First-principles data

TaPSe (space group Immm) by GGA-PBEsol → θD from elastic constants 378.4 K
MgY2SnN4 (space group I-42m) by evGW0@r2SCAN → calculated smallest valence-to-conduction band gap at the same k-point 2.933 eV
SnHfSiGeO7 (space group P1) by r²SCAN → frequency of the lowest Γ-point optical mode (negative values denote imaginary frequencies) 67.26 cm-1, mean electronic dielectric constant ε∞ 3.961, polarization-averaged long-wavelength refractive index 1.990
In2GaAs2Sb (space group P3m1), +1.6% uniaxial strain along [0001], other dimensions held by r²SCAN → calculated E_gap 0.0 eV